Simulation summary

gas-phase dissociative electron attachment e⁻ + ZnMe(GeH3) → ZnMe + GeH3⁻ by PBE0-D3(BJ)//ωB97X-D3(BJ) (remark: not checked against measurements) → thermodynamic threshold energy at 0 K 1.28 eV
1T-hafnium disulphide (P3̄m1), Hf-site Ga by DD-RSH-CAM (remark: this method missed its lab check) → E(+/-) - E_VBM 0.34 eV, E_CBM - E(+/-) 1.71 eV
corundum (aluminum oxide), Al-site P, charge -1, spin 1/2, about C3 symmetry, nucleus: Al with 6 O at 1.84 to 1.98 Å, 3.19 Å from the atom with the most spin, mean of 3 alike by HSE06 hybrid DFT → e²qQ/h of ²⁷Al -3.96 MHz, EFG asymmetry parameter η 0.35, Voronoi atomic spin population ρ 0.000 electrons
a free-standing (011) film of 8 cation layers cut from monoclinic (P21/c) HfO2, with 1 × (O replaced by NH) on each face per 37 Å² cell by PBEsol on r2SCAN+rVV10 geometries (remark: not checked against measurements) → surface energy (mean of both faces, relative to the crystal and free NH3 and H2O at 0 K) 2.0 J/m², energy with respect to the bulk monoclinic (P21/c) phase and isolated NH₃ and H₂O molecules at 0 K 590.9 meV per cation, reaction energy ΔE per replacement of O with NH on the pristine film, consuming NH₃ and releasing H₂O (negative if favourable) 0.925 eV
isolated neutral Fe–Nb atom pair, lowest electronic state found, head-on collision, by centre-of-mass energy by scalar-relativistic r2SCAN (remark: not checked against measurements) → distance of closest approach at 1 eV 1.531 Å, distance of closest approach at 3 eV 1.472 Å, distance of closest approach at 10 eV 1.355 Å, distance of closest approach at 30 eV 1.198 Å, distance of closest approach at 100 eV 0.988 Å, distance of closest approach at 300 eV 0.793 Å
dissociation of an isolated C₂H₅F molecule into CH₃CHF and H⁻ upon capture of a free electron, parent molecule: fluoroethane by PBE0-D3(BJ)//ωB97X-D3(BJ) (remark: not checked against measurements) → thermodynamic threshold energy at 0 K 3.42 eV
H-terminated Si(100)-(2×1) (one H per dimer atom), F atom (bonded to Si of the surface; one of 2 alike) of reacted SF4 (split into F2S (on Si) and 2 × F (on Si)), coverage 0.85 per nm² by PBEsol ΔSCF on r2SCAN+rVV10 geometries (remark: not checked against measurements; other products may be lower) → F 1s BE shift (ref. average of the inequivalent S-bonded F atoms in SF₄ gas) -3.70 eV
P₇Ru₁₂Sc₂ (P6̄), r2SCAN structure by PBEsol + Boltzmann transport with a constant mean free path (remark: the same calculation in r2SCAN missed its lab check; so anisotropic that a polycrystal's value can lie far from the mean) → normal Hall coefficient at 295 K (low field along a, negative for n-type conduction) 5.10 ×10⁻¹⁰ m³/C, weak-field ordinary Hall constant at 295 K for a c-axis field (positive if hole-like) 0.890 ×10⁻¹⁰ m³/C, ordinary ⟨RH⟩ (295 K, B → 0, orientation average) 3.70 ×10⁻¹⁰ m³/C
gas-phase reaction GeMe3(NHiPr) → GeHMe3 + HN=CMe2 by transition-state theory on CCSD(T)//PBE0-D3(BJ) (remark: not checked against measurements) → common logarithm of the unimolecular rate coefficient in the high-pressure limit (s⁻¹), 200 °C -20.5, common logarithm of the unimolecular rate coefficient in the high-pressure limit (s⁻¹), 300 °C -14.6, common logarithm of the unimolecular rate coefficient in the high-pressure limit (s⁻¹), 400 °C -10.5
amorphous In-Ga-Zn oxide (In:Ga:Zn = 3:2:1), O atom (bonded to 2 In and 1 Ga; 2.96 Å from the defect) at an O vacancy (charge 0; the missing O was bonded to 3 In and 1 Ga; nearest metals Ga at 1.4 Å, In at 1.8 Å, In at 2.3 Å, In at 2.9 Å and Ga at 3.7 Å) by HSE06 on r2SCAN geometries (remark: such values missed their lab check; a learned potential made the glass; the structure isn't a minimum in HSE06) → ¹⁷O quadrupolar coupling constant C_Q 5.89 MHz
P42/nmc-phase ZrO₂ whose cation sites are 3.12% Co and whose O sites are 1.56% vacant, the vacancies compensating the dopant, stress-free, one quasi-random Zr31CoO63 cell by r2SCAN+rVV10 → volumetric mass density 6.040 g/cm³, effective frequency of the polar lattice vibrations 209 1/cm
amorphous InGaZnO_x (In/Ga/Zn molar ratio 2/1/1), O atom (bonded to 2 In, 1 Ga and 1 Zn; 2.71 Å from the defect) at an O vacancy holding one H (charge +1; as H on metal; the missing O was bonded to 1 In and 2 Ga; nearest metals Ga at 1.8 Å, In at 2.0 Å, Ga at 2.7 Å, Zn at 3.2 Å and In at 3.3 Å) by r2SCAN meta-GGA (remark: not checked against measurements; a learned potential made the glass; without the cell's charged background, about 0.2 eV higher per unit of positive charge; with the core hole its sign may differ) → initial-state chemical shift of the O 1s binding energy from its mean in the defect-free film 0.38 eV, initial-state ΔBE(O 1s) vs. the same atom without the defect 0.01 eV
bare Ru(0001), reaction N2H4 → NHNH2* + H* (dissociative adsorption), 1.01 nm² cell by RPBE//r2SCAN+rVV10 (remark: not checked against measurements) → pre-reaction adsorption energy, negative when bound -0.77 eV, product energy referenced to the separated reactants -1.37 eV
Ge (Fd-3m), In on Ge's site at the coherent twin boundary on (111), charge -1 by r2SCAN (VASP) → Q_Bader(In), site nearest the fault plane 0.4 e, d_min(In–Ge) at the site closest to the fault plane 2.563 Å, distance of the In atom from its nominal position when occupying the site nearest the fault plane 0.01 Å, QTAIM charge of In at a site remote from the fault 0.4 e, shortest In–Ge bond length far from the fault 2.559 Å, off-site shift Δr(In) at a site remote from the fault 0.00 Å
breaking of the Si-N bond by F⁻(aq) in silicon nitride modeled as the cluster Si(OH)₃-NH₂, no further explicit waters, etchant at 1 mol/L, associative path by r2SCAN-D4/SMD//B3LYP-D4 (remark: this method missed its lab check; with so few waters the separated reactants lie too high, so the etchant seems too reactive; ωB97M-V's Si-N barriers are far below those from measured etch rates) → activation free energy at 25 °C (largest rise from the reactants or any earlier minimum) 54.5 kJ mol⁻¹, decadic logarithm of the Eyring–Polanyi rate per bond in s⁻¹ at 25 °C with etchant at 1 mol dm⁻³ 3.3
Al₃Cu₂ (P3̄m1), vacant Cu site by RPBE + transition-state theory with r2SCAN vibrations (remark: the same calculation in r2SCAN missed its lab check on diffusion in compounds; a lower path may exist) → base-10 logarithm of the c-axis defect diffusivity in cm²/s at 300 °C -13.1
phosphorus substituting for sulfur in a free-standing black-phosphorus-like puckered GeS monolayer by HSE06 hybrid DFT (remark: such sites, shapes and spins missed their lab check) → net spin polarization N_↑ − N_↓ in the +1 charge state 0.0 μ_B, P–S bond length to the nearest neighbor (q = +1) 2.14 Å, Bader charge of P for the defect in charge state +1 -0.27 e, net spin polarization N_↑ − N_↓ in the 0 charge state 1 μ_B, P–Ge bond length to the nearest neighbor (q = 0) 2.34 Å, Bader charge of P for the defect in charge state 0 -0.70 e
polar Pca2₁ phase of ZrO₂ with 12.5 cat.% Sb and compensating vacancies on 3.12% of O sites, stress-free, one quasi-random Zr28Sb4O62 cell by r2SCAN meta-GGA → tr(ε^S)/3 (static, relative) 42.4, ε11^S (static, a = long axis) 24.2, κ along b (static, fixed strain) 32.6, clamped static relative permittivity along the polar axis c 70.5
additional N atom in a-Ta₄N₅, mean over cells by r2SCAN on a learned potential's geometries (remark: a learned potential made the glass; too high, as those sites weren't relaxed in DFT) → median energy of its other sites above the most stable 3.94 eV
amorphous InGaZnO_x (In/Ga/Zn molar ratio 1/3/6), Zn atom (bonded to 4 O; 2.09 Å from the defect) at an O vacancy (charge 0; the missing O was bonded to 1 Ga and 3 Zn; nearest metals Zn at 2.1 Å, Zn at 2.1 Å, Zn at 2.5 Å, Ga at 2.6 Å and Ga at 3.1 Å) by LAK on r2SCAN geometries (remark: such values missed their lab check; a learned potential made the glass) → QCC C_Q for Zn-67 41.5 MHz
Si₀.₅Ge₀.₅(100)-(2×1):H with one H per dimer atom, C atom (in C2H5O2; bonded to H, 2 O and C) of reacted acetic acid (turned into C2H5O2 (with H from the slab, on Si)), coverage 0.82 per nm² by PBEsol ΔSCF on r2SCAN+rVV10 geometries (remark: not checked against measurements; one random arrangement of the alloy; other products may be lower) → C 1s binding energy shift relative to C bonded to 2 O and C in gas-phase AcOH -2.67 eV
SiMe3(OEt) adsorbed on α-cristobalite SiO2(101) with 4.9 single silanols per nm², coverage 0.61 per nm², intact by r2SCAN+rVV10 → adsorbate net charge from Bader analysis 0.06 e, vacuum level shift ΔE_vac due to adsorption -0.40 eV
beta-silicon carbide, N interstitial, 3C polytype, charge 0, spin 1/2, about C2v symmetry, nucleus: Si with 1 N at 1.70 Å and 3 C at 1.85 to 1.90 Å, 2.52 Å from the atom with the most spin, mean of 2 alike by DD-PBE0 on HSE06 geometries (remark: the isotropic part lacks core polarization) → isotropic HFCC of ²⁹Si -77.1 MHz, anisotropic part b of the silicon-29 hyperfine interaction (where A∥ = a + 2b) -4.58 MHz
ditantalum silicide (Ta₂Si) (I4/mcm), O interstitial by r2SCAN meta-GGA (remark: not checked against measurements) → defect formation energy relative to the lowest-energy O site at the Ta-rich limit where a native defect becomes spontaneous 0.83 eV, defect formation energy relative to the lowest-energy O site at the Si-rich limit where a native defect becomes spontaneous 0.00 eV, E_f − E_f,min for O sites at mid-range chemical potentials 0.00 eV